Simulation summary

crystal  symmetry  system  theory  remark  result
NbCu3  Fm-3m  -  TM  -  density of states within about 0.2 eV of the Fermi energy 0.372 states/eV per atom; Fermi-surface average of v_F 4.049 10⁵ m/s
MnCo7  Fm-3m  -  DFT (PBEsol)  -  volume 10.4 Å3/atom
YIrAgAl5  C2/m  -1% uniaxial strain along [010]  r2SCAN+D3(BJ)  -  volume 17.8 Å3/atom
V2GaS4  I4_1/amd  -  PBEsol+DMFT  -  maximum PM-phase persistent d-shell moment 2.367 μ_B; largest equal-time local magnetic moment of any d shell 2.678 μ_B
Ta2Cd  I4/mmm  -  r2SCAN+SOC  -  density of states within about 0.2 eV of the Fermi energy 1.040 states/eV per atom; Fermi-surface average of v_F 3.301 10⁵ m/s
GaAlSb2  Pmm2  -  r2SCAN meta-GGA  -  volume 29.2 Å3/atom
GeSi8C  R3m  on the lattice of SnSi8C  DFT (PBEsol)  -  bulk modulus K 79 GPa
ZrNi2In5  I4/mmm  +1.5% biaxial strain in the (001) plane  r2SCAN meta-GGA  -  density of states within about 0.2 eV of the Fermi energy 0.367 states/eV per atom; energy difference ΔE with respect to the unstrained lattice 4.003 meV/atom; avg. in-plane stress (+ = tension) 2.215 GPa
MgTaRuIr  F-43m  -  DFT (PBEsol)  -  longitudinal acoustic velocity (polycrystalline average) 5.394 km s⁻¹; S-wave velocity of the polycrystalline material 3.013 km s⁻¹; elastic Debye temperature θ_D 405.1 K
CdGeAs2  Ama2  -  r2SCAN meta-GGA  -  volume 25.7 Å3/atom
TiTa7  P4/mmm  -  EAM (force field)  -  volume 18.0 Å3/atom
CrRu3  Pm-3m  on the lattice of CrCo3  r2SCAN meta-GGA  -  density of states within about 0.2 eV of the Fermi energy 0.787 states/eV per atom; Fermi-surface average of v_F 5.889 10⁵ m/s; VRH shear modulus G 349.7 GPa; Hill Young's modulus E_H 928.1 GPa; second-order elastic constant C11 1157 GPa; second-order elastic constant C12 763.1 GPa
Mg8SSe7  P3m1  -4.5% biaxial strain in the (0001) plane  vdW-DF-C09  -  electron band mass 0.20 m_0
TiPt2Al4  R-3m  -  r2SCAN meta-GGA  -  cell parameter a 4.276 Å; c lattice constant 20.88 Å; mass density 8.228 g/cc; nearest-neighbor distance averaged over all atoms 2.553 Å
C6H11AuCl2S3  P2_12_12_1  +1% uniaxial strain along [001]  HSE06+D3  -  longest H–neighbour distance in the first coordination sphere 1.095 Å
Nb2SiSe2  R-3m  -  PET-MAD-S 1.6 (machine-learned potential)  doubtful: it includes the strain energy of another functional's geometry  enthalpy of formation -0.71 eV/atom